r2SCAN predicts that tetragonal PdIrLaAs$_2$ (P4/nmm) has an average Bader volume of La of 20.9 Å3, an average Bader volume of Ir of 20.6 Å3, an average Bader volume of Pd of 18.9 Å3 and an average Bader volume of As of 17.9 Å3.
r2SCAN predicts that CaY2Au4Al (R-3m) has an average Bader volume of Ca of 13.2 Å3, an average Bader volume of Y of 14.9 Å3, an average Bader volume of Au of 28.8 Å3 and an average Bader volume of Al of 12.9 Å3.
r2SCAN+rVV10 gives Sc2S3-type lutetium(III) selenide an average Bader volume of Lu of 14.3 Å3 and an average Bader volume of Se of 34.6 Å3.
r2SCAN predicts that Mn4SiSb2 (I4/mcm) has an average Bader volume of Mn of 12.7 Å3, an average Bader volume of Si of 15.8 Å3 and an average Bader volume of Sb of 28.2 Å3.
r2SCAN gives Co2RuIr9 (P4/mmm) an average Bader volume of Co of 9.3 Å3, an average Bader volume of Ru of 12.2 Å3 and an average Bader volume of Ir of 14.8 Å3.
r2SCAN predicts that tetragonal InZn$_2$La$_3$ (P4/mmm) has an average Bader volume of La of 26.0 Å3, an average Bader volume of Zn of 27.1 Å3 and an average Bader volume of In of 35.4 Å3.
r2SCAN+U gives orthorhombic AlMnFrF$_6$ (Imma) an average Bader volume of Fr of 39.7 Å3, an average Bader volume of Mn of 9.9 Å3, an average Bader volume of Al of 3.0 Å3 and an average Bader volume of F of 14.4 Å3.
r2SCAN predicts that orthorhombic silver(I) oxide (Cmcm) has an average Bader volume of Ag of 18.1 Å3 and an average Bader volume of O of 11.1 Å3.
r2SCAN predicts that monoclinic cadmium metaphosphate (C2/c) has an average Bader volume of Cd of 14.1 Å3, an average Bader volume of P of 2.9 Å3 and an average Bader volume of O of 16.6 Å3.
r2SCAN predicts that monoclinic Ta$_3$ZrLaO$_{11}$ (C2) has an average Bader volume of La of 19.0 Å3, an average Bader volume of Zr of 9.8 Å3, an average Bader volume of Ta of 9.0 Å3 and an average Bader volume of O of 13.8 Å3.
r2SCAN predicts that La2Mg17Ru4 (I-42m) has an average Bader volume of La of 24.2 Å3, an average Bader volume of Mg of 11.2 Å3 and an average Bader volume of Ru of 63.2 Å3.
r2SCAN+rVV10 predicts that orthorhombic PaBa$_2$KS$_5$ (Immm) has an average Bader volume of K of 26.0 Å3, an average Bader volume of Ba of 28.6 Å3, an average Bader volume of Pa of 18.1 Å3 and an average Bader volume of S of 36.7 Å3.
r2SCAN gives hexagonal InCuY (P6$_3$/mmc) an average Bader volume of Y of 16.6 Å3, an average Bader volume of Cu of 20.8 Å3 and an average Bader volume of In of 27.3 Å3.
r2SCAN predicts that orthorhombic NbRbB$_2$O$_6$ (Pmn2$_1$) has an average Bader volume of Rb of 27.3 Å3, an average Bader volume of Nb of 9.0 Å3, an average Bader volume of B of 1.7 Å3 and an average Bader volume of O of 16.8 Å3.
r2SCAN+U predicts that monoclinic calcium manganese pyrophosphate (P2$_1$/c) has an average Bader volume of Ca of 12.2 Å3, an average Bader volume of Mn of 10.5 Å3, an average Bader volume of P of 2.8 Å3 and an average Bader volume of O of 15.1 Å3.
r2SCAN predicts that triclinic Ru$_2$Bi$_4$O$_{11}$ (P$\bar{1}$) has an average Bader volume of Bi of 18.2 Å3, an average Bader volume of Ru of 10.1 Å3 and an average Bader volume of O of 13.0 Å3.
r2SCAN predicts that triclinic V$_2$Cu$_3$Bi$_4$O$_{14}$ (P$\bar{1}$) has an average Bader volume of Bi of 18.5 Å3, an average Bader volume of Cu of 10.3 Å3, an average Bader volume of V of 7.5 Å3 and an average Bader volume of O of 13.5 Å3.
r2SCAN predicts that cubic ReTmBa$_2$O$_6$ (Fm$\bar{3}$m) has an average Bader volume of Ba of 22.2 Å3, an average Bader volume of Tm of 11.7 Å3, an average Bader volume of Re of 10.1 Å3 and an average Bader volume of O of 13.0 Å3.
r2SCAN predicts that monoclinic Na$_2$AsS$_2$ (C2/m) has an average Bader volume of Na of 10.5 Å3, an average Bader volume of As of 21.9 Å3 and an average Bader volume of S of 38.6 Å3.
r2SCAN predicts that monoclinic MnCuTlTeSe$_2$ (P2$_1$/m) has an average Bader volume of Tl of 30.6 Å3, an average Bader volume of Cu of 13.3 Å3, an average Bader volume of Mn of 11.4 Å3, an average Bader volume of Te of 34.6 Å3 and an average Bader volume of Se of 27.5 Å3.
r2SCAN predicts that trigonal RbGeIO$_6$ (P312) has an average Bader volume of Rb of 27.0 Å3, an average Bader volume of Ge of 6.2 Å3, an average Bader volume of I of 8.7 Å3 and an average Bader volume of O of 15.2 Å3.
r2SCAN predicts that rhombohedral AgPd$_2$CoSc$_4$ (R$\bar{3}$m) has an average Bader volume of Sc of 11.2 Å3, an average Bader volume of Co of 21.5 Å3, an average Bader volume of Pd of 26.2 Å3 and an average Bader volume of Ag of 24.3 Å3.
r2SCAN predicts that cubic Pd$_2$ZrSc (Fm$\bar{3}$m) has an average Bader volume of Sc of 10.8 Å3, an average Bader volume of Zr of 14.6 Å3 and an average Bader volume of Pd of 23.8 Å3.
r2SCAN predicts that monoclinic Li$_3$InP$_2$O$_8$ (C2/m) has an average Bader volume of Li of 3.2 Å3, an average Bader volume of In of 11.2 Å3, an average Bader volume of P of 2.8 Å3 and an average Bader volume of O of 14.4 Å3.